| Formula | Space group | Method | Width of hyperbolic range [eV] | Mean interband ε2 from 800 to 2500 nm |
|---|---|---|---|---|
| monoclinic Sr$_{2}$ZnGa$_{2}$ | C2/m, #12 | DFT-r2SCAN | 0.00 | 27 |
| triclinic Ga$_{7}$Al$_{3}$ | P-1, #2 | DFT-r2SCAN | 0.00 | 122 |
| tetragonal Fe$_{2}$Al | I4/mmm, #139 | DFT-r2SCAN | 0.00 | 23 |
| Mg4Rh3Cu | I4/mmm | DFT-r2SCAN | 0.00 | 35 |
| trigonal ScPd$_{2}$Ga$_{2}$Sn | P-3m1, #164 | DFT-r2SCAN | 0.00 | 38 |
| monoclinic Ca$_{3}$Au$_{4}$Si$_{2}$ | C2/m, #12 | DFT-r2SCAN | 0.00 | 37 |
| Zr5Sb4 | P63/mcm | DFT-r2SCAN | 0.00 | 42 |
| monoclinic AgZn$_{5}$Al$_{4}$ | C2/m, #12 | DFT-r2SCAN | 0.00 | 60 |
| Sc4CuAu2Zn | R-3m | DFT-r2SCAN | 0.00 | 20 |
| monoclinic LaYRh | P2$_{1}$/c, #14 | DFT-r2SCAN | 0.00 | 35 |
| tetragonal Ba$_{2}$Pt$_{4}$AgIn$_{3}$ | P-4m2, #115 | DFT-r2SCAN | 0.00 | 32 |
| orthorhombic Ba$_{3}$Mg$_{2}$In | Cmmm, #65 | DFT-r2SCAN | 0.00 | 25 |
| tetragonal LaCuPO | P4/nmm, #129 | DFT-r2SCAN | 1.08 | 1.6 |
| hexagonal ScZn$_{3}$ | P6$_{3}$/mmc, #194 | DFT-r2SCAN | 0.00 | 55 |
| tetragonal La$_{2}$MgPd$_{4}$Si$_{3}$ | P-4m2, #115 | DFT-r2SCAN | 0.00 | 36 |
| tetragonal Y$_{2}$Pd$_{3}$AgGe$_{4}$ | P-4m2, #115 | DFT-r2SCAN | 0.00 | 27 |
| orthorhombic CaMgIn$_{2}$ | Pnma, #62 | DFT-r2SCAN | 0.00 | 40 |
| tetragonal NiPd$_{2}$Zn$_{5}$ | I4/mmm, #139 | DFT-r2SCAN | 0.00 | 21 |
| orthorhombic GdPa$_{2}$O$_{6}$ | Immm, #71 | DFT-r2SCAN | 0.37 | 2.8 |
| hexagonal YMgRh | P-62m, #189 | DFT-r2SCAN | 0.00 | 42 |
| tetragonal ScZr$_{2}$Pd$_{2}$ | P4/mbm, #127 | DFT-r2SCAN | 0.00 | 50 |
| tetragonal Ni$_{5}$InSi | P4/mmm, #123 | DFT-r2SCAN | 0.00 | 48 |
| Y4Mg3Pt2 | P2/m | DFT-r2SCAN | 0.00 | 37 |
| rhombohedral La$_{2}$Mg$_{15}$Al$_{2}$ | R-3m, #166 | DFT-r2SCAN | 0.00 | 63 |